Calculated properties

When orthorhombic AgSn$_{4}$ (Ccce) is calculated with MACE-MPA-0 (machine-learned potential), the formation energy per atom is 0.03 eV per atom.
We ran r2SCAN+SOC on the (110) facet of tetragonal TiTa$_{2}$NbC$_{4}$ (P4/mmm) (thickness t = 11.0 Å) (remark: doubtful: it includes the strain energy of another functional's geometry) and found that its γ$_{surf}$ is 1.69 J m-2.
We ran SevenNet-0 (machine-learned potential) on Cu2ZnSnSe3Te (Cm) and found that its mean atomic volume is 25.3 Å3/atom.
When a neutral tellurium vacancy defect (Vac$_{Te}$) (site 9 of 10) in triclinic MgCdZn$_{8}$Te$_{10}$ (P1) (40-atom supercell, elemental reference states) is calculated with MACE-MPA-0+D3(BJ) (machine-learned potential), the energy of formation is 3.11 eV.
We ran PBEsol on Cs substituting for K in KHO (P21/c) (1 in 24) and found that its substitutional energy is 0.31 eV.
When the (110) surface of YScZnIn (F-43m) (10.0 Å film) is calculated with r2SCAN, the work function Φ is 3.85 eV.
We ran HSE06 on the (10$\bar{1}$0) facet of hexagonal MgCu$_{3}$Zn$_{2}$ (P6$_{3}$/mmc) (thickness t = 10.8 Å) and found that its density of states N(E) averaged over approximately E$_{F}$ ± 0.2 eV is 0.288 states/eV per atom.
We ran r2SCAN on a neutral indium vacancy defect (Vac$_{In}$) (4-fold site) in rhombohedral CuIn$_{4}$MnSe$_{8}$ (R3m) (28-atom supercell, elemental reference states) and found that its energy of formation is 2.94 eV.
We ran PBEsol on the (001) facet of cubic CaPtGe (P2$_{1}$3) (thickness t = 12.9 Å) and found that its density of states N(E) averaged over approximately E$_{F}$ ± 0.2 eV is 0.469 states/eV per atom.
When the (110) surface of Ag3Al5 (P4/mmm) (6.1 Å film) is calculated with PBEsol, the γ$_{surf}$ is 1.08 J m-2.
When tetragonal Ta$_{4}$PtNi (P4/mcc) is calculated with PET-OMat-S (machine-learned potential), the formation energy per atom is -0.32 eV per atom.
When monoclinic La$_{2}$YSnN (P2/m) is calculated with HSE06, the density of states N(E) averaged over approximately E$_{F}$ ± 0.4 eV is 0.574 states/eV per atom.
When a neutral O vacancy (site 2 of 2) in Ca2ZnO3 (Immm) (30-atom cell) is calculated with HSE06, the avg. 1NN radial relaxation around the defect (+ outward, − inward) is 0.004 Å and the max. displacement of host atoms is 0.297 Å.
We ran PET-OMat-S (machine-learned potential) on a silver substitutional on copper (Ag$_{Cu}$) in trigonal Y$_{2}$CuAl$_{3}$ (P3m1) (1 of 4 replaced) and found that its substitutional energy is -0.01 eV.
We ran SOGGA11-X on neutral antisite silicon on the zinc sublattice (Si$_{Zn}$) in monoclinic Zn$_{2}$GeSi$_{2}$O$_{8}$ (C2/m) (supercell size: 39 atoms) (remark: doubtful) and found that its calculated largest energy gap near the Fermi level is 4.022 eV.
We ran PBEsol on tetragonal TiNb$_{2}$CN$_{2}$ (I4/mmm) and found that its formation energy per atom is -1.19 eV per atom.
When the (001) facet of tetragonal Tl$_{2}$ZnF$_{4}$ (I4/mmm) (thickness t = 6.9 Å) is calculated with HSE06, the average nearest-neighbor distance is 2.278 Å, the film thickness t from the outermost nuclear positions is 4.170 Å and the minimum atomic pair distance r$_{min}$ is 1.977 Å.
We ran r2SCAN on a neutral Ag vacancy in Mg4Ag2Cu (R-3m) (28-atom cell, from the pure elements) and found that its energy of formation is 0.85 eV.
We ran r2SCAN on Cu substituting for Fe (next to 1 Fe, 7 Ru and 6 V) in V2Ru3Fe3 (R3m) (1 in 12) (remark: doubtful) and found that its substitutional energy is 0.58 eV.
When tetragonal Y$_{2}$Si$_{2}$O$_{7}$ (P4$_{3}$2$_{1}$2) is calculated with PBEsol, the formation energy per atom is -3.30 eV per atom.
We ran HSE06 on neutral hydrogen in an interstitial position (H$_{i}$) in trigonal CsNaPbF$_{6}$ (P312) (supercell size: 27 atoms) and found that its calculated largest energy gap near the Fermi level is 2.613 eV, its calculated E$_{gap}$ (HOMO-LUMO) is 1.606 eV, its net μ$_{spin}$ per cell is 1 Bohr magnetons and its largest single-site spin moment (m$_{max}$) is 0.201 Bohr magnetons.
We ran HSE06 on the (100) facet of tetragonal MgPt$_{5}$Pd$_{2}$ (I4/mmm) (thickness t = 5.8 Å) (remark: doubtful: the k-mesh, or the interpolation on it, may be too coarse) and found that its density of states N(E) averaged over approximately E$_{F}$ ± 0.2 eV is 0.781 states/eV per atom.
We ran PBEsol on V5Al3 (I4/mmm) and found that its density of states N(E) averaged over approximately E$_{F}$ ± 0.2 eV is 0.867 states/eV per atom.
We ran PBEsol on the (11-20) surface of PdSe (R3m) (15.9 Å film) and found that its work function Φ is 5.12 eV.
When monoclinic Hf$_{2}$ZrV$_{2}$Se$_{10}$ (C2/m) is calculated with HSEsol, the largest single-site spin moment (m$_{max}$) is 1.666 Bohr magnetons.
We ran PET-OMat-S (machine-learned potential) on hexagonal TaNb$_{7}$N$_{8}$ (P$\bar{6}$m2) and found that its Hill-averaged shear modulus G$_{H}$ is 176.7 GPa, its aggregate Young's modulus Y (VRH) is 449.1 GPa, its highest Gamma-point phonon wavenumber of the calculated cell is 643.3 cm-1, its formation energy referenced to the P63/mmc phases of NbN and TaN is -3.493 meV atom⁻¹, its Poisson's ratio (Voigt–Reuss–Hill average) is 0.271 and its isotropic aggregate V$_{P}$ is 7.918 km/s.
We ran HSE06 on the (110) facet of tetragonal TiIr$_{2}$In (P4/mmm) (thickness t = 4.2 Å) and found that its calculated band gap is 0.00 eV.
When orthorhombic Pd$_{4}$Se (Fdd2) is calculated with PBEsol, the density of states N(E) averaged over approximately E$_{F}$ ± 0.4 eV is 0.715 states/eV per atom.
We ran r2SCAN on Ga substituting for Al (8-fold site) in TiIr2RhAl4 (R-3m) (1 in 16) (remark: not the ground state) and found that its substitutional energy is 0.59 eV.
We ran r2SCAN on the (11-20) surface of AgCuZn2 (R-3m) (8.2 Å film) (remark: doubtful: it includes the strain energy of another functional's geometry) and found that its γ$_{surf}$ is 1.12 J m-2.
We ran PBEsol+DMFT on monoclinic Co$_{8}$C$_{3}$N (C2/m) and found that its long-time d-shell moment in the paramagnet (maximum over sites) is 0.235 Bohr magnetons, its maximum short-time (τ = 0) d-shell moment is 1.477 Bohr magnetons and its quasiparticle mass enhancement is 1.565.
When the (10$\bar{1}$1) facet of rhombohedral Fe$_{2}$Sb$_{3}$ (R$\bar{3}$c) (thickness t = 10.4 Å) is calculated with r2SCAN (remark: doubtful: it includes the strain energy of another functional's geometry), the γ$_{surf}$ is 0.87 J m-2.